a fit to the RPA's screening (on r²SCAN's bands) predicts that orthorhombic calcium indium iodide (CaInI3) (space group Cmcm, orthorhombic) has a range-separation parameter of 1.15 Å⁻¹.
a fit to the RPA's screening (on r²SCAN's bands) gives K3BeH5 (space group P63mc) a range-separation parameter of 1.21 Å⁻¹.
a fit to the RPA's screening (on r²SCAN's bands) gives CaGeN2 (space group I-42d) a range-separation parameter of 1.40 Å⁻¹.
a fit to the RPA's screening (on r²SCAN's bands) gives orthorhombic CaAg2GeS4 (space group Pmn2_1, orthorhombic) a range-separation parameter of 1.24 Å⁻¹.
a fit to the RPA's screening (on r²SCAN's bands) predicts that cristobalite-like boron orthophosphate has a range-separation parameter of 1.46 Å⁻¹.
a fit to the RPA's screening (on r²SCAN's bands) gives tetragonal strontium indium tantalum oxide (Sr2InTaO6) (space group I4/m, tetragonal) a range-separation parameter of 1.43 Å⁻¹.
a fit to the RPA's screening (on r²SCAN's bands) predicts that tetragonal MgHgSiS4 (space group I-4, tetragonal) has a range-separation parameter of 1.21 Å⁻¹.
a fit to the RPA's screening (on r²SCAN's bands) gives rhombohedral cesium lithium gallium bromide (CsLiGa2Br6) (space group R3, rhombohedral) a range-separation parameter of 1.13 Å⁻¹.
a fit to the RPA's screening (on r²SCAN's bands) predicts that scheelite-type sodium rhenate(VII) has a range-separation parameter of 1.36 Å⁻¹.
a fit to the RPA's screening (on r²SCAN's bands) predicts that tetragonal Li2ZnSiS4 (space group I-4, tetragonal) has a range-separation parameter of 1.24 Å⁻¹.
a fit to the RPA's screening (on r²SCAN's bands) gives rhombohedral potassium strontium chloride (KSrCl3) (space group R3c, rhombohedral) a range-separation parameter of 1.25 Å⁻¹.
a fit to the RPA's screening (on r²SCAN's bands) predicts that orthorhombic In2SiSe4 (space group I222, orthorhombic) has a range-separation parameter of 1.15 Å⁻¹.
a fit to the RPA's screening (on r²SCAN's bands) gives monoclinic In2Se2S (space group Cm, monoclinic) a range-separation parameter of 1.23 Å⁻¹.
a fit to the RPA's screening (on r²SCAN's bands) gives tetragonal Na4TeO5 (space group I4, tetragonal) a range-separation parameter of 1.35 Å⁻¹.
a fit to the RPA's screening (on r²SCAN's bands) gives monoclinic magnesium mercury fluoride (Mg2HgF6) (space group C2/m, monoclinic) a range-separation parameter of 1.40 Å⁻¹.
a fit to the RPA's screening (on r²SCAN's bands) predicts that 2H-zinc monosulfide has a range-separation parameter of 1.29 Å⁻¹.